Simulation summary

## V_N near the Si4O5N2/Si(001) interface, 2.1 Å into the amorphous Si4O5N2 from interface 1, at a site bonded to 3 Si
HISS results
remark: one site in one model; the defect moves or rebonds away from this site; not converged with the cell's size; the same calculation in HSE06 missed its lab check
transition level above valence band of Si (+1/0): 0.88 eV